Simulation summary

Formula	Symmetry	System	Functional	Result
SnNi4La2Sb3	P-4m2	-	r2SCAN meta-GGA	net magnetic moment μ 0.00 μB per atom
RaLaAuS3	Cmcm	-	r2SCAN+rVV10	shear modulus of elasticity 27 GPa; Young's modulus 68 GPa
ZnMg2BN3	P6_3/mmc	-	HSE06 hybrid DFT	calculated lowest direct bandgap 2.08 eV
Pt2CdSe3	P-3m1	-	r2SCAN meta-GGA	net magnetic moment μ 0.00 μB per atom
BiNaO2	C2/c	-	HSE06 hybrid DFT	calculated E_gap 2.00 eV
Hf11N12	P-1	single boron impurity atom	r2SCAN meta-GGA	E_sol(B_N) 0.34 eV; enthalpy of solution of B substituting for N at the solubility limit 1.33 eV; misfit volume of substitutional boron on the nitrogen sublattice 5.1 Å^3
calcite-type AlBO3	-	start: r²SCAN	G₀W₀@r2SCAN	lowest direct Eg^QP (G0W0 from r2SCAN) 9.61 eV; smallest vertical gap minus band gap by single-shot GW on r2SCAN orbitals 0.13 eV
Ti8Pb7CaO24	Pm-3m	-	HSE06 hybrid DFT	calculated band gap including spin-orbit coupling 2.66 eV; mass per unit volume 7.82 g/cm³; formation energy ΔEcp relative to the most competing phases 49 meV/atom
zircon-type HfSiO4	-	-	r2SCAN+rVV10	effective mass of electrons 2.31 mₑ
pyrochlore Sn2Lu2O7	-	-	G₀W₀@r2SCAN	calculated Eg^G₀W₀ 5.03 eV
Pd4LaCa3	P4/mmm	-	r2SCAN meta-GGA	net magnetic moment μ 0.00 μB per atom
BaBS3	P1	neutral B vacancy, B-rich	r2SCAN meta-GGA	ΔEf 2.40 eV
Na2CsPS4	I-42m	-	r2SCAN meta-GGA	bulk modulus K 25 GPa
Al2CO	R-3m	Ni interstitial defect	r2SCAN, against HSE06's band edges	depth of the donor charge transition level from the CBM 1.63 eV; energy separation between the deepest defect level and the nearest band edge 0.12 eV
ZrSnO4	Cmmm	-	DD-r2SCANH with spin-orbit coupling	calculated E_gap 4.90 eV
In2Li2SiSe6	Cc	-	r2SCAN+rVV10	hydrogenic donor binding energy 54.7 meV; effective donor Bohr radius aD 13.7 Å; total (electronic + ionic) dielectric constant ε0 for screening of a point charge 9.7